Computed values

r2SCAN+rVV10 run on α-cristobalite SiO2(101) with 4.9 single silanols per nm², band of the bend of OH bonded to Si (mixed with the motion of the slab's own bonds; Si-O stretch of OH bonded to Si; the higher in wavenumber of 2 such; 5 modes per cell) at the reacting site before the step O-H* + MoOCl4 → O-MoOCl3* + HCl, 1.6 nm² cell (remark: such values missed their lab check in r2SCAN+rVV10) finished: intensity-weighted mean harmonic frequency = 965 cm-1, ν̃_harm with H replaced by ²H = 720 cm-1
RPBE run on a single Cu adatom at an A step (with a square microfacet), with Ag in every second site of its edge, of Cu(111) (remark: the same calculation in r2SCAN+rVV10 missed its lab check on metal adatoms; the added element's arrangement is assumed) finished: E_ads at the step foot (vs. free atom, negative = bound) = -2.728 eV
r2SCAN+rVV10 run on amorphous Al2O3 surface with an OH density of 7.2 nm⁻², reaction Hf(OiPr)4 → Hf(OiPr)3* + OiPr* (Hf(OiPr)4 = tetraisopropoxohafnium), simulation cell cross-section 2.22 nm² (remark: an unconfirmed saddle; one patch of a glass that a learned potential made; other bonds change too; the saddle may be that of another motion; the slab has a lower form) finished: q_Bader of the reacting Al atom at the transition state = 2.60 e, q_Bader of the reacting Hf atom at the transition state = 2.73 e
r2SCAN+rVV10 run on tetragonal ZrO2:Si (P42/nmc, Si at 6.25% of cations), coherent with the (111) plane of the polar phase at 0% biaxial strain, in its own most stable orientation, one SQS supercell (Zr30Si2O64) (remark: this method missed its lab check) finished: energy relative to the polar orthorhombic Pca2_1 film = -35.6 meV per formula unit
r²SCAN run on Al7BN8 in Cm, As on Al's site, an ordered alloy, on the 4b site with 4 N neighbours at a mean 1.90 Å (remark: this charge state isn't settled) finished: nearest-neighbour distance dNN of As (neighbour: N), charge -4 = 2.15 Å, displacement of As from the lattice site in charge state -4 = 0.72 Å
r2SCAN+rVV10 with HSE06 band edges run on h-BN, Be-for-B substitution, best-case growth conditions for incorporation, μ_Be = -1.41 eV and μ_B = -1.77 eV with the elemental standard states as zero (remark: not checked against measurements) finished: energy of formation for net charge -1 with the electron chemical potential at the VBM = 4.25 eV, formation energy ΔEf with the Fermi level at the center of the bandgap = 1.50 eV
r²SCAN run on Ni2Si in Pnma, O interstitial finished: defect relaxation volume (192-site supercell) = 9.3 Å3, d_min(defect–Si) = 1.75 Å, net atomic charge of the O defect atom from Bader analysis = -1.61 e
r2SCAN on r2SCAN+rVV10 geometries run on a free-standing (001) film of 6 cation layers cut from polar orthorhombic (Pca21) Hf0.5Zr0.5O2, polar axis c, Hf and Zr in alternate planes, with 3 H2O taken up on each face per 26 Å² cell, faces named by its polarization as cut (remark: not checked against measurements; the film left that phase as it relaxed, and what it became depends on the search; some molecules are loosely bound and turn easily; sensitive to the arrangement of H) finished: ΔE_vac (P+ surface minus P− surface) = 0.30 eV
B2GP-PLYP-D3(BJ)//ωB97X-D3(BJ) run on the gas-phase dissociative ionization e⁻ + Y(tBu)Cl2 → YCl2⁺ + tBu + 2 e⁻ (remark: not checked against measurements) finished: thermochemical reaction threshold ΔE(0 K) = 9.11 eV
RPBE on r2SCAN geometries run on AlRu in Pm-3m, Al vacancy at an APB lying on the (110) plane, displacement vector 1/2[1-11], after lateral displacement from the ideal structure (remark: not checked against measurements; the reference site may not be converged) finished: E_seg at the site nearest the fault plane, negative for binding = -0.954 eV
r2SCAN molecular dynamics run on fluorinated (-111) surface of monoclinic HfO2 with 18.3 fluorine atoms per square nanometer, one impact of a neutral 35 eV Ar atom, incident along the normal, aimed at a point 0.1 Å from the middle of the widest gap between the top atoms, on a line that passes 1.73 Å from F 1.0 Å above the top and 1.85 Å from F 0.3 Å above the top, slab at 0 K (remark: one trajectory, not a mean) finished: E_kin of the remaining atoms at the final time step (208 fs) = 9.69 eV, ΔPE at the last time step (208 fs) = 10.71 eV, final energy loss to the surrounding solid through damping after 208 fs = 4.16 eV
HSE06 on r2SCAN geometries run on amorphous In-Ga-Zn oxide (In:Ga:Zn = 3:1:1), Zn atom (bonded to 4 O; 2.68 Å from the defect) at interstitial H (charge +1; as a hydroxyl; nearest metals In at 2.6 Å, Zn at 2.7 Å, In at 2.7 Å, Ga at 2.7 Å and In at 2.8 Å) (remark: such values missed their lab check; a learned potential made the glass) finished: ⁶⁷Zn quadrupole coupling constant (C_Q) = -15.0 MHz
optB88-vdW//rev-vdW-DF2 run on CH3C(O)CHC(CH2)O adsorbed on Rh(111) precovered with 23.5 B per nm², 1.57 nm² cell (remark: the same calculation in rev-vdW-DF2 missed its lab check on clean surfaces; the surface itself rearranges; the layer has a lower arrangement that the search missed; the search may have missed a lower arrangement of the layer; the clean surface's cell may differ in width) finished: change in E_ads with respect to the pristine surface (positive = less strongly bound) = -1.97 eV
PBEsol ΔSCF on r2SCAN+rVV10 geometries run on clean W(110), Br atom (bonded to 3 W of the surface) of reacted HBr (split into Br (on W) and H (on W)), coverage = 0.88/nm2 (remark: its lab check passed, but had no case like this; other products may be lower) finished: Br 3d5/2 core-level binding energy relative to EF (calibrated against one experimental peak) = 69.92 eV
rev-vdW-DF2//PBE0-D3(BJ) run on gas-phase reaction RuOF4 → RuF4 + O (remark: not checked against measurements) finished: ΔH_298K of reaction = 456.3 kJ mol⁻¹
r2SCAN+rVV10 run on β-Si3N4(0001) bearing 6.0 NH2 groups and 6.0 NH groups per nm², reaction N-TaCl4* + NH3 → N-TaCl3(NH2)* + HCl (co-reactant's ligand exchange; following N-H* + TaCl5 → N-TaCl4* + HCl; the grafted Ta is bonded to one N of the surface; one surface proton has also moved), periodic surface cell, 1.50 nm² (remark: other bonds change too) finished: zero-point energy correction to the reaction energy from the separated reactants to the separated products = -0.09 eV
r²SCAN run on zinc-blende CSi, Er-for-C substitution (remark: a lower state may be missing; the spin is unsure) finished: number of unpaired non-4f electrons (q = 0) = 1
ωB97M-V//ωB97X-D3(BJ) run on fragmentation of gas-phase SiH2=NH into neutral SiHNH and the atomic hydrogen anion upon electron capture, parent molecule: silanimine (remark: not checked against measurements) finished: thermochemical reaction threshold ΔE(0 K) = 2.65 eV
transition-state theory on r2SCAN+rVV10 run on phosphosilicate glass with one P to eight Si (modelled as Si32P4O74), reaction P-O + HF → P-F + H-O of one molecule with one P-O bond, at one 1.58 Å bond picked for a low transition state, with the attacked P bonded to 4 O, and the leaving O to 2 P at an angle of 132° to the bond (remark: not checked against measurements; the glass is a bond-switching model; other bonds change too; the highest of 3 saddles; the H passes by way of another atom; rough, as the saddle's unstable mode wasn't resolved; a higher saddle may lie on the way; no tunnelling or back reaction) finished: log10 of the reaction rate per bond in s⁻¹ at 400 °C, in equilibrium with the gas at 1 bar = 2.3, log10 of the reaction rate per bond in s⁻¹ at 900 °C, in equilibrium with the gas at 1 bar = 3.6
GGA-PBEsol run on P21/c HfO2 with 6.25% of the cations replaced by Fe, charge-balanced by O vacancies at 1.56% site concentration, no applied stress, one SQS realization with cell contents Hf30Fe2O63 (remark: not checked against measurements) finished: calculated band gap Eg (counting any defect levels) = 0.95 eV
LAK ΔSCF on r2SCAN geometries run on amorphous In-Ga-Zn-O (In:Ga:Zn = 1:3:6), O atom (neighbours Ga at 1.83 Å (which has 4 O), Zn at 1.89 Å (4 O), Zn at 1.95 Å (4 O)), pristine, quenched model 2 (remark: not checked against measurements; a learned potential made the glass) finished: O 1s BE shift vs. mean O BE of the defect-free film = -0.20 eV
LAK on r2SCAN geometries run on Ga2O3 (amorphous), Ga atom (bonded to 4 O; 2.61 Å from the defect) at an O vacancy holding one H (charge +1; as H on metal; the missing O was bonded to 3 Ga; nearest metals Ga at 1.8 Å, Ga at 1.8 Å, Ga at 2.6 Å, Ga at 3.1 Å and Ga at 3.4 Å) (remark: such values missed their lab check; a learned potential made the glass) finished: C_Q(⁷¹Ga) = -27.7 MHz
RPBE on rescaled r2SCAN geometries run on Mo in Im-3m, freestanding (110) thin film (t = 0.67 nm), thickness: 3 atomic layers, adsorbate: F (ordered, top side only), coverage: 7.1 atoms/nm² (remark: this method missed its lab check on elements' work functions) finished: WF (avg. of top and bottom faces) = 4.79 eV
PBEsol + non-self-consistent spin-orbit coupling on rescaled r2SCAN geometries run on Ru in P63/mmc, freestanding (0001) thin film (t = 1.71 nm), d = 8 ML, current parallel to [1-100], T = 300 K (remark: not checked against measurements) finished: G_ball/W = 33.1 G₀/nm, ballistic conductance per unit area = 1.51 ×10¹⁵ S/m², area-normalized ballistic conductance relative to bulk = 1.07, conductivity ratio σ/σ_bulk assuming equal, constant relaxation times = 0.899
r2SCAN with semicore states run on amorphous In-Ga-Zn-O (In:Ga:Zn = 2:2:1), O atom (bonded to 2 In and 1 Ga at 1.90 to 2.11 Å), pristine, quenched model 4 (remark: such values missed their lab check; a learned potential made the glass) finished: ¹⁷O quadrupole coupling constant (C_Q) = 4.96 MHz
r²SCAN run on amorphous In-Ga-Zn oxide (In:Ga:Zn = 5:1:6), O atom (bonded to 1 In, 1 Ga and 2 Zn; 2.74 Å from the defect) at an O vacancy (charge 0; the missing O was bonded to 2 In and 2 Zn; nearest metals Zn at 1.7 Å, In at 1.8 Å, In at 2.0 Å, Zn at 2.4 Å and Zn at 3.1 Å) (remark: such values missed their lab check; a learned potential made the glass) finished: ¹⁷O quadrupole coupling constant (C_Q) = 2.68 MHz, asymmetry parameter η of the electric field gradient tensor = 0.62
r2SCAN+rVV10 run on In(NMe2)3 adsorbed on hydroxylated wurtzite ZnO(0001), with 5.6 bridging OH per nm², coverage 0.92 per nm², intact (remark: not checked against measurements; the slab has an unscreened polarization field; counts from the monomer, though the vapour can be largely dimers; a bond of the surface opens) finished: binding energy to the surface (negative if bound) = -3.88 eV
detailed balance with unit sticking on RPBE//rev-vdW-DF2 run on TiF3* on γ-TiAl(110) with Al termination (remark: the same calculation in rev-vdW-DF2 missed its lab check on binding energies; may include the slab's own magnetism) finished: lg(k_des/s⁻¹) at T = 200 °C = -0.5, lg(k_des/s⁻¹) at T = 300 °C = 2.7, lg(k_des/s⁻¹) at T = 400 °C = 5.0
r²SCAN run on Al3Sc in Pm-3m, vacancy-mediated migration of Ga, substitutional on the Al site, paired with V_Al (remark: not checked against measurements) finished: Eb(solute–vacancy), with Eb > 0 for attraction = 0.10 eV
ωB97X-D3(BJ) run on gaseous InMe(NHMe)⁺, singlet, cation of: methyl(methylamido)indium finished: indium–carbon distance (centre to ligand) = 2.074 Å, r(In-N) = 1.927 Å, C–In–N angle = 180 deg
scalar-relativistic r2SCAN run on neutral Cd atom interacting with a neutral Hg atom in vacuum, most stable electronic state found within the spin-unrestricted approach finished: net number of unpaired electrons at 0.9 Å = 2, net number of unpaired electrons at 1 Å = 2, net number of unpaired electrons at 1.1 Å = 2, net number of unpaired electrons at 1.2 Å = 2, net number of unpaired electrons at 1.3 Å = 2, net number of unpaired electrons at 1.4 Å = 2
HISS run on InGaZnO4 in P2/m, vacancy of Ga, with its cations ordered, net spin 1 μB at charge 0 and 0 μB at charge -1 (remark: one charge is never the lowest (negative U); the same atoms are lower as another defect; such values missed their lab check) finished: emission FWHM at 0 K for hole capture in charge state -1 = 0.54 eV